Simulation summary

crystal  space group  case  theory  remark  result  expt.
Mo2S3Se  Pmm2  +3.6% biaxial strain in the (010) plane  GFN1-xTB (tight binding)  doubtful: it relaxed to a cell whose proportions differ from the given one's by over 8%  harmonic average of the effective mass of holes over crystal directions 1.306 m₀; strain-induced change in total energy 25.07 meV/atom; average in-plane stress (σ_xx + σ_yy)/2 (tensile > 0) 5.702 GPa  -
rhombohedral barium metatitanate  R3m  +0.8% biaxial strain parallel to (10-10)  WC  -  strain-induced change in total energy 1.257 meV/atom; average in-plane stress (σ_xx + σ_yy)/2 (tensile > 0) 1.950 GPa  -
BiAlS₃  P2₁/m  -  PBEsol  -  density 4.794 g/cc; average nearest-neighbour interatomic distance 2.483 Å; length of lattice vector a 6.014 Å; b-axis lattice constant 3.646 Å; lattice constant c 10.63 Å; interaxial angle β in the conventional cell 99.18 °  -
TiWGe  P-62m  +0.5% biaxial strain in the (11-20) plane  PBEsol  -  density of states N(E) averaged over approximately E_F ± 0.2 eV 0.888 states/eV per atom; strain-induced change in total energy 0.487 meV/atom; average in-plane stress (σ_xx + σ_yy)/2 (tensile > 0) 1.191 GPa  -
titanium orthosilicate  Cmmm  -  PBE  -  bulk elastic modulus 236 GPa  -
In₂SeS  P-6m2  under uniaxial strain of -1.5% in the [11-20] direction  PBE+D3(BJ)  -  atomic volume 28 Å³/atom  -
aluminium nitride  P-6m2  -  LDA  -  total energy per atom referenced to the wurtzite (B4) structure 783.7 meV/atom  -
YMn2Al3  P6/mmm  -  PBEsol  -  density 4.611 g/cc; average nearest-neighbour interatomic distance 2.631 Å; length of lattice vector a 9.129 Å; lattice constant c 4.187 Å; average distance from the Mn site to its 6 nearest neighbors 2.540 Å  -
InAuPdSn  F-43m  -  PET-OMat-S (machine-learned potential)  -  lowest optical phonon frequency at Γ (imaginary shown as negative) 25.98 cm⁻¹  -
Ta₃NbCo₈  P3m1  -  PET-OMat-S (machine-learned potential)  -  single-crystal elastic constant C44 76.34 GPa; Poisson's ratio (Voigt–Reuss–Hill average) 0.297; longitudinal sound speed in the polycrystalline material 5.309 km/s; aggregate shear-wave velocity V_S 2.851 km/s; Debye temperature from elastic constants 406.8 K  -
Li₂MgSi₂O₆  R-3  -  PBE  -  calculated electronic band gap 3.5 eV  -
wurtzite mercury(II) sulfide  -  -  PBEsol  doubtful  single-crystal elastic constant C44 13.06 GPa; Poisson's ratio (Voigt–Reuss–Hill average) 0.381; longitudinal sound speed in the polycrystalline material 3.261 km/s; aggregate shear-wave velocity V_S 1.431 km/s; Debye temperature from elastic constants 163.4 K  HgS (cinnabar, P3121): longitudinal speed of sound = 2.4 km/s, transverse speed of sound = 1.27 km/s; HgS (phase not stated): Debye temperature = 152 K (calorimetric, extrapolated to 0 K)
WMoO₆  Pmm2  -  HSE06@PBE  -  calculated lowest direct band-gap energy E_dir 2.235 eV  -
CsNaF₂  R-3m  -  revPBE  -  modulus of rigidity (Hill average) 12.70 GPa; aggregate Young's modulus Y (VRH) 33.02 GPa; single-crystal elastic constant C11 42.67 GPa; single-crystal elastic constant C12 23.16 GPa; single-crystal elastic constant C13 16.69 GPa  -
Ga₃AlIn₂N₆  P31m  -  TPSS  -  calculated electronic band gap 1.2 eV  -
paratellurite (tellurium(IV) oxide)  -  under uniaxial strain of -1.2% in the [110] direction  HSE06@PBE  -  calculated electronic band gap 4.0 eV  unstrained TeO2 (P41212): optical gap = 3.5 eV